DFT results

- K3GaTe3 in P21/c: DFT (PBE) density 3.367 g/cm³, mean distance to the nearest neighbour 3.025 Å, lattice constant a 8.690 Å, lattice constant b 15.05 Å, lattice constant c 10.62 Å, β of the conventional cell 125.9 °
- SiGe in P6_3/mmc, hexagonal: DFT (PBEsol) density 4.745 g/cm³, mean distance to the nearest neighbour 2.605 Å, lattice constant a 3.759 Å, lattice constant c 5.761 Å, shortest distance from Si to another atom 2.605 Å
- AlGaMgS4 in R3m, rhombohedral: DFT (PBE) density 2.828 g/cm³, mean distance to the nearest neighbour 2.355 Å, lattice constant a 3.737 Å, lattice constant c 36.31 Å, mean distance from the S site to its first shell of neighbours 2.502 Å
- Ta3Al in Pm-3n, cubic: DFT (PBEsol) density 13.85 g/cm³, mean distance to the nearest neighbour 2.651 Å, lattice constant a 5.151 Å, mean distance from the Ta site to its 14 nearest neighbours 2.993 Å
- CSiO4 in C222_1, orthorhombic: DFT (PBE) density 2.726 g/cm³, mean distance to the nearest neighbour 1.434 Å, lattice constant a 6.338 Å, lattice constant b 6.342 Å, lattice constant c 6.310 Å, mean distance from the C site to its 4 nearest neighbours 1.392 Å
- AsTaO4 in Pnna, orthorhombic: DFT (PBE) density 6.418 g/cm³, mean distance to the nearest neighbour 1.868 Å, lattice constant a 5.517 Å, lattice constant b 11.85 Å, lattice constant c 5.065 Å, mean distance from the Ta site to its 2 nearest neighbours 1.894 Å
- Cd8S5Se3 in P3m1, trigonal: DFT (PBEsol) density 5.154 g/cm³, mean distance to the nearest neighbour 2.547 Å, lattice constant a 4.195 Å, lattice constant c 27.42 Å, mean distance from the Cd site to its 4 nearest neighbours 2.570 Å
- Na3Ca2Cl7 in I4/mmm, tetragonal: DFT (PBEsol) density 1.928 g/cm³, mean distance to the nearest neighbour 2.703 Å, lattice constant a 5.283 Å, lattice constant c 24.52 Å, mean distance from the Na site to its first shell of neighbours 3.532 Å
- Zr3TiSe8 in P-43m, cubic: DFT (PBEsol) density 5.806 g/cm³, mean distance to the nearest neighbour 2.598 Å, lattice constant a 6.485 Å, mean distance from the Se site to its first shell of neighbours 2.634 Å
- Sn in Cmcm, orthorhombic: DFT (PBEsol) density 5.233 g/cm³, mean distance to the nearest neighbour 2.818 Å, lattice constant a 4.621 Å, lattice constant b 12.84 Å, lattice constant c 15.24 Å, mean distance from the Sn site to its 4 nearest neighbours 2.837 Å; vs experiment: Sn (white, tetragonal, I41/amd): density 7.31 g/cm³ (298 K)
- Mg2HfGeO6 in R3, rhombohedral: r2SCAN meta-GGA density 6.316 g/cm³, mean distance to the nearest neighbour 1.946 Å, lattice constant a 5.127 Å, lattice constant c 13.71 Å, mean distance from the Hf site to its 6 nearest neighbours 2.089 Å
- PbCaSn2O6 in P4/mmm, tetragonal: r2SCAN meta-GGA density 7.282 g/cm³, mean distance to the nearest neighbour 2.182 Å, lattice constant a 4.045 Å, lattice constant c 8.094 Å, mean distance from the Sn site to its 6 nearest neighbours 2.023 Å
- InYAl2N4 in Pmm2, orthorhombic: DFT (PBE) density 5.004 g/cm³, mean distance to the nearest neighbour 1.991 Å, lattice constant a 3.495 Å, lattice constant b 4.687 Å, lattice constant c 6.356 Å, mean distance from the Y site to its 5 nearest neighbours 2.286 Å
- PbZrO3 in P4mm, tetragonal: DFT (PBEsol) density 8.029 g/cm³, mean distance to the nearest neighbour 2.125 Å, lattice constant a 4.105 Å, lattice constant c 4.251 Å, shortest distance from Pb to another atom 2.539 Å; vs experiment: PbZrO3 (Pbam): density 8.3 g/cm³
- MnSn in P2_13, cubic: DFT (PBEsol) density 8.781 g/cm³, mean distance to the nearest neighbour 2.622 Å, lattice constant a 5.083 Å, mean distance from the Sn site to its 13 nearest neighbours 2.921 Å
- KCo2Ga9 in P6/mmm, hexagonal: DFT (PBEsol) density 6.316 g/cm³, mean distance to the nearest neighbour 2.515 Å, lattice constant a 7.914 Å, lattice constant c 3.803 Å, mean distance from the Ga site to its first shell of neighbours 2.748 Å